splitting of the Ti–N bond of Ti(OH)3-NH2 (a molecular model of the oxidised surface of titanium nitride) on reaction with HCl in water, with 3 extra waters treated explicitly, 1 mol L⁻¹ preassembled etchant, metal first coordinates the incoming group | ωB97M-V/SMD//B3LYP-D4 (remark: this method missed its lab check; includes the metal's uptake of water; the metal may hold too few waters) | relative Gibbs energy of TS1 (Ti-Cl formation, 25 °C, separated reactants taken as zero): -36.1 kJ mol⁻¹ | Gibbs free energy of the intermediate (bond intact, new non-water ligand on the metal) relative to the separated reactants at 25 °C: -49.7 kJ mol⁻¹ | ΔG of TS2 vs. separated reactants (Ti–N cleavage, 25 °C): -13.4 kJ mol⁻¹